## orthorhombic V2TaNbO8 in Immm, no. 71
PBE results
net moment: 0.3 μB/atom

## rhombohedral MgNiO2(11-20) in R-3m, no. 166, 9.0 Å slab
LDA results
net moment: 0.4 μB/atom

## orthorhombic WVO4(010) in Cmmm, no. 65, 6.9 Å slab
PBE results
net moment: 0.4 μB/atom

## β-manganese pyrovanadate in C2/m, no. 12
r2SCAN+rVV10 results
net moment: 0.9 μB/atom

## cubic CoRh2O4 (cobalt rhodite) in Fd-3m, no. 227
LDA results
net moment: 0.4 μB/atom

## cubic Ru2FeSn in Fm-3m, no. 225
WC results
net moment: 1.0 μB/atom
expt.: saturation moment per atom 0.825 μB (Heusler, 77 K, in a field of 7 kOe)

## alpha-TiCl3 in R-3
HSEsol results
net moment: 0.2 μB/atom

## B2 FeRh in Pm-3m, (110) surface, 6.3 Å film
LDA results
net moment: 2.1 μB/atom

## monoclinic HfVSe4 in P21/c, no. 14
HSE06 results
net moment: 0.2 μB/atom

## orthorhombic Fe5Ni in Cmmm, no. 65
PBE results
net moment: 2.0 μB/atom

## NiPt, (110)-oriented film, thickness ≈ 8 Å, indexed as {100} in the underlying cubic cell, Cu substituted for the outermost Pt
PBE results
net moment: 0.4 μB/atom

## cubic TiLi in Pm-3m, no. 221
PBEsol results
net moment: 0.1 μB/atom

## tetragonal CaCo2P2(100) in I4/mmm, no. 139, 3.8 Å slab
PBEsol results
net moment: 0.0 μB/atom

## trigonal EuZn2PAs(11-20) in P3m1, no. 156, 4.1 Å slab
r²SCAN results
net moment: 1.4 μB/atom

## trigonal RuCoNi(11-20) in P3m1, no. 156, 3.8 Å slab
r²SCAN results
net moment: 1.2 μB/atom

## rhombohedral MnBi2Se2Te2 in R3m, no. 160, 2D form, 2L
PBE+D3(BJ) results
net moment: 0.7 μB/atom